formula; space group; method; remark; ΔE_mix vs. Cm Zn3BPO7 and Cm Cd3BPO7 [meV atom⁻¹]
Zn3Cd3B2P2O14; P1; optB88-vdW; doubtful: it includes the strain energy of another functional's geometry; 0.085